Simulation summary

Compound  Symmetry  Method  Result
monoclinic SnRa2K4As4  Cc, monoclinic  r²SCAN+rVV10  negative of the reaction energy for O2 uptake 6.91 eV per molecule; O2 uptake by weight in the first reaction step 6.2 %
orthorhombic Ga2IrRuY2  Pmc21, orthorhombic  PBE  shear modulus G 23.1 GPa; Young's modulus of elasticity 65 GPa
rhombohedral AlLiK2F6  R-3m, rhombohedral  PBE  ΔHf -3.20 eV/atom
tetragonal Bi2YO4I  P4/mmm, tetragonal  r2SCAN  net spin moment 0.00 μB per atom